When P63/mmc Ta4AlC3(0001) on P-421m BaS3(100) is calculated with r2SCAN+rVV10 (remark: this method failed a lab check: work of separation), the work of separation is 3.69 J/m². When a PdGa₅ contact on 6H-SiC(0001) is calculated with DFT (r2SCAN), the interfacial energy is 1.38 J/m². We ran DFT (r2SCAN) on a-P₂O₅ deposited on Ge (remark: a learned potential made the glass; this method failed its lab check) and found that its density ρ of the insulating film is 1.923 g/cm³ and its ε∞ of the gate dielectric is 1.993. When orthorhombic SrZrO₃(001) grown on cubic FeCo(110) is calculated with r2SCAN+rVV10 (remark: this method missed its lab check), the optical dielectric constant of the film along the surface normal is 4.28. When the PtSeTe/MoₓW₁₋ₓSe₂ (x = 0.25) vdW heterojunction is calculated with r2SCAN+rVV10, the Eb is 15.82 meV Å⁻², the vertical distance between the layers is 3.658 angstrom and the interface dipole (ID) is -0.059 eV. When MgB2 on GaN(10-10) is calculated with DFT (r2SCAN), the interfacial energy is 1.01 J/m². When S in place of Si at the interface of PtSi(110) on Si(111) (1.3×10¹⁴ per cm²) is calculated with DFT (r2SCAN) (remark: another sort of site lies lower; an idealized interface; this method failed its lab check), the E_rel of an interstitial in bulk Si vs. the main interface site is 2.20 eV, the site energy w.r.t. the main interface site (substitutional, bulk-like Si) is 2.13 eV, the E(Si site, 6th atomic layer of Si) − E(main interface site) is 2.09 eV, the energy difference ΔE (substitutional site in the 3rd Si atomic plane minus main interfacial site) is 1.92 eV, the relative energy (Si site in the 2nd Si atomic layer vs. main interface site) is 0.77 eV and the energy difference ΔE for Si-site substitution in the first Si atomic layer, measured from the main interface site is 0.90 eV. We ran hybrid DFT (HSE06) on Al in place of Si at the interface of C54-TiSi2(311) on Si(111) (1.3×10¹⁴ per cm²) (remark: an idealized interface; the same calculation in r2SCAN failed its lab check) and found that its electron Schottky barrier height is 0.56 eV and its φB,p is 0.59 eV.